DFT results

Ge, Mn substitutional, at the measured lattice, charge -1, spin 2, about Cs symmetry, nucleus: Ge with 3 Ge at 2.42 to 2.46 Å and 1 Mn at 2.46 Å, 2.46 Å from the atom with the most spin, mean of 2 alike | HSE06 (remark: the isotropic part lacks core polarization) | ⁷³Ge Fermi contact hyperfine interaction 6.86 MHz | anisotropic ⁷³Ge hyperfine coupling constant b (A∥ = a + 2b) 0.84 MHz
rutile GeO2 (P42/mnm), Si on Ge's site next to a vacancy of Ge, charge -3, spin 1/2, about C1 symmetry, nucleus: Ge with 6 O at 1.86 to 1.91 Å, 4.37 Å from the atom with the most spin | r²SCAN on HSE06 geometries (remark: the isotropic part lacks core polarization) | ⁷³Ge Fermi contact hyperfine interaction 0.99 MHz | anisotropic ⁷³Ge hyperfine coupling constant b (A∥ = a + 2b) -0.03 MHz